DFT results

harmonic phonons in HSE06 (as a correction to r2SCAN's, with PBEsol+U's Born charges) predicts that 2H-AgFeO2 has a phonon ω_max (HSE06) of 676 1/cm and a ⟨F⟩_Fe (HSE06) of 216.4 N/m.

harmonic phonons in HSE06 (as a correction to r2SCAN's, with PBEsol+U's Born charges) gives trigonal Ca2O3V (P-3m1) a phonon ω_max (HSE06) of 585 1/cm, a one-dimensional root-mean-square displacement of oxygen at 0 K (HSE06) of 0.0544 Å, a ⟨F⟩_O (HSE06) of 146 N/m, a one-dimensional root-mean-square displacement of oxygen at 298 K (HSE06) of 0.071 Å and an average O phonon frequency (HSE06) of 385 1/cm.

harmonic phonons in HSE06 (with PBEsol+U's Born charges) gives trigonal CrO6SrTe (P312) a phonon ω_max (HSE06) of 765 1/cm, a one-dimensional root-mean-square displacement of oxygen at 0 K (HSE06) of 0.0556 Å, a ⟨F⟩_O (HSE06) of 248 N/m, a one-dimensional root-mean-square displacement of oxygen at 298 K (HSE06) of 0.088 Å and an average O phonon frequency (HSE06) of 472 1/cm.